Calculated properties

Compound & Symmetry & System & Functional & Remark & Result & expt. \\
\hline
W$_{3}$MoS$_{8}$ & Imm2 & +0.75% biaxial strain in the (010) plane & DFT (LDA) & - & hole effective mass (harmonic mean over directions) 0.619 m₀ & - \\
Cd$_{5}$S$_{3}$Se$_{2}$ & R3m & +0.75% uniaxial strain along [0001] & PBE+D4 & - & hole effective mass (harmonic mean over directions) 0.270 m₀; elastic strain energy 0.270 meV atom⁻¹; σ$_{uniaxial}$ (tensile > 0) 0.458 GPa & - \\
Li$_{2}$HfWO$_{6}$ & R3 & -3% uniaxial strain along [0001] & DFT-PBE & doubtful & hole effective mass (harmonic mean over directions) 2.901 m₀ & - \\
InB$_{2}$N$_{3}$ & P6$_{3}$/mcm & - & rev-vdW-DF2 & - & hole effective mass (harmonic mean over directions) 1.071 m₀ & - \\
B$_{2}$NAs & P-6m2 & on the lattice of B2NP & r²SCAN+rVV10 & - & hole effective mass (harmonic mean over directions) 0.060 m₀ & - \\
RbLaZr$_{2}$S$_{6}$ & P4/mmm & - & DFT-PBE & doubtful: the gap is so narrow that the bands may be inverted & hole effective mass (harmonic mean over directions) 0.703 m₀ & - \\
tin dioxide & P6$_{2}$22 & - & DFT-PBEsol & doubtful & hole effective mass (harmonic mean over directions) 6.381 m₀ & - \\
rhombohedral perovskite cesium germanium bromide & - & - & DFT (LDA) & - & hole effective mass (harmonic mean over directions) 0.061 m₀ & - \\
B$_{2}$Nb$_{2}$SO$_{7}$ & Cm & -1% biaxial strain in the (010) plane & DFT-PBE & - & hole effective mass (harmonic mean over directions) 1.283 m₀; elastic strain energy 2.791 meV atom⁻¹; mean in-plane stress (negative in compression) -4.342 GPa & - \\
Pb$_{2}$Se$_{2}$VO$_{8}$Cl & P2$_{1}$ & at 4 GPa & DFT (LDA) & doubtful & hole effective mass (harmonic mean over directions) 2.587 m₀ & - \\
InGa$_{2}$AlO$_{6}$ & Cm & - & DFT-PBE & doubtful & hole effective mass (harmonic mean over directions) 4.497 m₀ & - \\
K$_{2}$AgF$_{3}$ & P-3m1 & - & DFT-PBEsol & doubtful & hole effective mass (harmonic mean over directions) 8.486 m₀ & - \\
Ge$_{3}$SiO$_{8}$ & Immm & -3.6% uniaxial strain along [100], other dimensions held & DFT (LDA) & - & hole effective mass (harmonic mean over directions) 1.314 m₀; elastic strain energy 23.13 meV atom⁻¹; σ$_{uniaxial}$ (tensile > 0) -24.66 GPa & - \\
In$_{2}$Al$_{5}$AsSb$_{4}$P$_{2}$ & Cm & -0.5% uniaxial strain along [100] & DFT-PBEsol & - & hole effective mass (harmonic mean over directions) 0.273 m₀; elastic strain energy 0.119 meV atom⁻¹; σ$_{uniaxial}$ (tensile > 0) -0.285 GPa & - \\
Ca$_{2}$HfZrO$_{6}$ & P4/mmm & - & DFT-PBEsol & doubtful & hole effective mass (harmonic mean over directions) 1.261 m₀ & - \\
Be$_{2}$Zn$_{2}$S$_{3}$Se & P3m1 & - & PBE+D3 & - & hole effective mass (harmonic mean over directions) 0.414 m₀ & - \\
SnGeSi2O8 & Immm & +2% uniaxial strain along [100], other dimensions held & DFT-PBEsol & - & hole effective mass (harmonic mean over directions) 1.318 m₀; elastic strain energy 5.760 meV atom⁻¹; σ$_{uniaxial}$ (tensile > 0) 10.27 GPa & - \\
tetragonal sodium niobate & P4/mbm & +2% biaxial strain in the (110) plane, other dimensions held & DFT-PBE & doubtful & hole effective mass (harmonic mean over directions) 1.722 m₀; elastic strain energy 11.47 meV atom⁻¹ & - \\
W$_{3}$MoSe$_{7}$Te & Cm & +2.25% shear strain between [001] and [010] & DFT-PBE & - & hole effective mass (harmonic mean over directions) 0.955 m₀ & - \\
Ba3ZrTi2O9 & Amm2 & -1% biaxial strain in the (001) plane & DFT-PBEsol & doubtful: the result may have an error that comes from the set-up or the analysis & hole effective mass (harmonic mean over directions) 1.296 m₀ & - \\
Zn2SnO4 & Pbam & -0.5% biaxial strain in the (001) plane & DFT-r2SCAN & doubtful & hole effective mass (harmonic mean over directions) 2.373 m₀ & - \\
ThSn$_{2}$O$_{6}$ & P-31m & - & DFT-PBEsol & doubtful & hole effective mass (harmonic mean over directions) 1.774 m₀ & - \\
GaAl2P3 & Cc & +3.6% biaxial strain in the (010) plane, other dimensions held & DFT-PBE & - & hole effective mass (harmonic mean over directions) 0.278 m₀; elastic strain energy 30.52 meV atom⁻¹; mean in-plane stress (negative in compression) 6.108 GPa & - \\
SnZnS$_{2}$ & P-6m2 & - & PW91 & - & hole effective mass (harmonic mean over directions) 1.315 m₀ & - \\
matlockite-type SrFBr & P4/nmm & +5.4% shear strain between [001] and [110] & DFT-PBEsol & - & hole effective mass (harmonic mean over directions) 1.221 m₀; elastic strain energy 5.476 meV atom⁻¹; shearing stress 1.534 GPa & - \\
K$_{2}$PtC$_{2}$ & P-3m1 & +3% uniaxial strain along [11-20] & DFT-PBE & doubtful & hole effective mass (harmonic mean over directions) 0.488 m₀ & - \\
silver tetrafluoroborate & Cmcm & on the lattice of NaBF4 & DFT-PBE & doubtful & hole effective mass (harmonic mean over directions) 5.434 m₀ & - \\
Cd2MgF6 & P-3m1 & - & LDA (VWN) & doubtful & hole effective mass (harmonic mean over directions) 7.229 m₀ & - \\
Pb$_{3}$In$_{2}$O$_{6}$ & I4/mmm & - & DFT-PBEsol & - & hole effective mass (harmonic mean over directions) 1.182 m₀ & - \\
gallium arsenide & - & -2.4% biaxial strain in the (001) plane & DFT-PBE & doubtful: the gap is so narrow that the bands may be inverted & hole effective mass (harmonic mean over directions) 0.047 m₀ & unstrained GaAs (zincblende, F-43m): hole mass 0.45 m_e \\
KIF$_{2}$ & R-3m & - & DFT-PBEsol & - & hole effective mass (harmonic mean over directions) 2.274 m₀ & - \\
WGePbO6 & P2 & on the lattice of ZrGePbO6 & DFT-PBEsol & doubtful & hole effective mass (harmonic mean over directions) 1.887 m₀ & - \\